formula, space group, case, method, remark, result
cubic intermetallic ZrTiFe₄Zn₄₀, F4̄3m, -, WC, -, density of states N(E) averaged over approximately E_F ± 0.4 eV 0.315 states/eV per atom
BaMg2Ge2, I4/mmm, "Sn substituting for Mg, 1 in 10", TASK, -, density of states N(E) averaged over approximately E_F ± 0.4 eV 0.287 states/eV per atom
monoclinic intermetallic Be₁₂Ti, C2/m, "neutral vacant beryllium site (Vac_Be) (10-fold site), 26-atom cell", DFT-PBEsol, doubtful: it relaxed to a cell whose proportions differ from the given one's by over 8%, density of states N(E) averaged over approximately E_F ± 0.4 eV 0.221 states/eV per atom
cubic intermetallic ScZrZn₂, Fm3̄m, "neutral zinc antisite on the scandium site (Zn_Sc), 32-atom cell", r2SCAN+SOC, -, density of states N(E) averaged over approximately E_F ± 0.4 eV 0.707 states/eV per atom
GaTi₂C MAX phase, -, "antimony atom occupying a gallium lattice site (Sb_Ga), 1 in 8", DFT-PBEsol, -, density of states N(E) averaged over approximately E_F ± 0.4 eV 0.351 states/eV per atom
Pt2Cu4Al9, R3, -, DFT-r2SCAN, -, density of states N(E) averaged over approximately E_F ± 0.4 eV 0.219 states/eV per atom
tetragonal intermetallic PtAl₂In₂Ga, P4̄m2, -, HISS, -, density of states N(E) averaged over approximately E_F ± 0.4 eV 0.246 states/eV per atom; mixing energy relative to PtAl₄Ga and PtIn₄Ga in the P4/mmm structure 67.09 meV/atom
orthorhombic copper indium silicide (Cu₆InSi), Pmm2, "neutral silicon antisite on the copper site (Si_Cu) (site 4 of 4), 32-atom cell", GAM, -, density of states N(E) averaged over approximately E_F ± 0.4 eV 0.255 states/eV per atom
rhombohedral lead zirconium niobium oxide (Pb₂ZrNbO₆), R3m, "copper atom occupying a lead lattice site (Cu_Pb) (site 1 of 2), 1 in 8", r2SCAN+SOC, -, density of states N(E) averaged over approximately E_F ± 0.4 eV 0.388 states/eV per atom
2H-tantalum diselenide, -, "zirconium atom occupying a tantalum lattice site (Zr_Ta), 7.14% Zr", r2SCAN+D3(BJ), "doubtful: the cells may differ in a second way, such as a distortion that only some of them made, so their differences needn't come from the stated change", density of states N(E) averaged over approximately E_F ± 0.4 eV 0.552 states/eV per atom
trigonal W₄Ti₂CN₅, P3m1, "neutral vacant nitrogen site (Vac_N) (site 1 of 5), 48-atom cell", DFT-r2SCAN, -, density of states N(E) averaged over approximately E_F ± 0.4 eV 0.364 states/eV per atom
Ga3Al2N4P, Cm, "Sn substituting for Ga (next to 4 N), 1 in 9", SOGGA, -, density of states N(E) averaged over approximately E_F ± 0.4 eV 0.115 states/eV per atom